Computed values

At the DFT-PBEsol level, In5GaAlN7 (R3m, #160) shows a mean electron effective mass of 0.11 m_e.

According to M11, ordered Cd<sub>0.8</sub>Zn<sub>0.2</sub>S<sub>0.2</sub>Te<sub>0.2</sub>Se<sub>0.6</sub> (No. 5) (+1.6% uniaxial strain along [010]) has a computed band gap of 6.52 eV.

At the DFT (r2SCAN) level, Ag<sub>8</sub>Ni (No. 139) (+3% biaxial strain in the (001) plane) shows a lattice constant a of 8.871 Å, a lattice constant c of 3.814 Å, a density of 10.20 g/cm³, a mean distance to the nearest neighbour of 2.791 Å, a shortest distance from Ag to its first shell of neighbours of 2.774 Å and a longest distance from Ag to its first shell of neighbours of 3.023 Å.

At the DFT-PBEsol level, Sn5STe4 (Imm2) (+1.5% biaxial strain in the (100) plane) shows a volume of 30.7 Å³/atom.